DFT results

Task: estimate the PET-OMat-S (machine-learned potential) result for Ba substituting for Sr in SrPtPd2As in C2/m (1 in 6).
Answer: substitution energy E_sub 0.3 eV

Q: What does r2SCAN+SOC give for Sc₄C₃ in I4̄3d?
A: The hole eff. mass (directional harmonic avg.) is 0.177 m_e.

Q: What does MACE-MPA-0 (machine-learned potential) give for Ga₂Cu₃Au₆ in P1̄?
A: The polycrystalline shear modulus in the Voigt-Reuss-Hill approximation is 19.95 GPa, the Hill Young's modulus EH is 56.50 GPa, the Voigt-Reuss-Hill Poisson ratio ν_VRH is 0.416, the longitudinal acoustic velocity (polycrystalline average) is 3.148 km s⁻¹, the transverse wave speed cT in a polycrystalline solid is 1.192 km s⁻¹ and the Debye temperature from elastic wave velocities is 158.9 K.

Q: What does r2SCAN give for tin on the germanium site (SnGe) (4-fold site) in PtCa₂Ge₂ in C2/m (1 of 12 replaced)?
A: The substitution energy E_sub is 0.1 eV.

Task: estimate the N12 result for AlCu₂Ni in R3m.
Answer: density of states within about 0.2 eV of the Fermi energy 0.416 states/eV per atom and mean magnitude of the group velocity on the Fermi surface 5.741 10⁵ m/s

Task: estimate the LDA result for a freestanding sheet of Sn₂Ti₂NbS₁₀ in C2/m (number of layers: 1).
Answer: work function φ 6.1 eV

Task: estimate the r2SCAN result for a (001) slab of RhMg₂ in Cmcm (13.4 Å slab).
Answer: density of states within about 0.2 eV of the Fermi energy 0.339 states/eV per atom

Task: estimate the PET-OMAD-S (machine-learned potential) result for WSO₂ in P4/mmm.
Answer: bulk elastic modulus 177 GPa

Q: What does LDA give for tungsten on the molybdenum site (WMo) in scheelite-type MoCaO₄ (1 of 8 replaced) (remark: doubtful: it includes the strain energy of another functional's geometry)?
A: The substitution energy E_sub is -0.3 eV.

Task: estimate the TM result for Mo₆NbTaTi in P312.
Answer: formation energy from the elements -0.1 eV per atom

Q: What does HSE06 give for Si substituting for P in HfP2S6 in Fdd2 (1 in 8)?
A: The calculated largest energy gap near the Fermi level is 3.094 eV and the calculated E_LUMO − E_HOMO is 0.000 eV.

Task: estimate the HSE06 result for the (010) surface of BaCF in C2/m (6.5 Å film).
Answer: average distance from each atom to its closest neighbor 2.120 Å, slab thickness d between the centres of the outermost atoms 4.255 Å and separation of the closest pair of atoms 1.247 Å

Q: What does r2SCAN give for Pd substituting for Ru (next to 1 Ag, 7 Al, 2 Co and 4 Ru) in Ru3CoAgAl5 in Cm (1 in 9)?
A: The substitution energy E_sub is 0.2 eV.

Q: What does r2SCAN give for Ba5Se3STe in Imm2?
A: The E_mix (ref. Ba₅Se₄Te and Ba₅S₄Te, both Immm) is 4.747 meV/atom.

Q: What does PBEsol give for Ni₂Co in C2/c?
A: The cell volume per atom is 10 Å^3/atom.

Task: estimate the SCAN+rVV10 result for a freestanding sheet of In₃Se₄ (remark: doubtful).
Answer: work function φ 5.2 eV

Task: estimate the LDA result for a neutral Se-on-P antisite in AlPSe3 in C2/m (30-atom cell, from the pure elements) (remark: doubtful: it includes the strain energy of another functional's geometry).
Answer: defect formation enthalpy ΔHf 0.7 eV

Q: What does HSE06 give for gallium on the germanium site (GaGe) in Ti₂GeO₆ in C2/c (1 of 4 replaced) (remark: doubtful: it includes the strain energy of another functional's geometry)?
A: The substitution energy E_sub is 2.8 eV.

Q: What does LDA give for a neutral Zr-on-In antisite in Zr2AgIn in I4/mmm (32-atom cell)?
A: The density of states within about 0.4 eV of the Fermi energy is 1.030 states/eV per atom.

Task: estimate the HSE06 result for a neutral lanthanum-site vacancy (VLa) (13-fold site) in Sn₃Co₂La₉ in P3̄m1 (28 atoms per supercell, pure elements as reference) (remark: doubtful: it includes the strain energy of another functional's geometry).
Answer: defect formation enthalpy ΔHf 1.3 eV

Task: estimate the PBEsol result for Hg₂Rb₄O in C2/m.
Answer: density of states within about 0.2 eV of the Fermi energy 0.356 states/eV per atom, polycrystalline shear modulus in the Voigt-Reuss-Hill approximation 4.39 GPa, Hill Young's modulus EH 11.48 GPa, Voigt-Reuss-Hill Poisson ratio ν_VRH 0.308, longitudinal acoustic velocity (polycrystalline average) 1.817 km s⁻¹ and transverse wave speed cT in a polycrystalline solid 0.958 km s⁻¹

Q: What does HSE06 give for the (001) surface of LaRhGe in C2/m (10.4 Å film)?
A: The density of states within about 0.2 eV of the Fermi energy is 0.401 states/eV per atom.

Task: estimate the r2SCAN+rVV10 result for a (010) slab of Mn₂CrSrF₈ in Cmmm (11.1 Å slab) (remark: not the ground state; doubtful: it includes the strain energy of another functional's geometry).
Answer: surface energy 0.5 J/m^2

Q: What does r2SCAN+D3(BJ)-ATM give for bismuth on the selenium site (BiSe) in HgLiFrSe₂ in I4̄m2 (1 of 10 replaced)?
A: The total spin magnetic moment of the cell is 1 μB and the maximum local spin moment is 0.364 μB.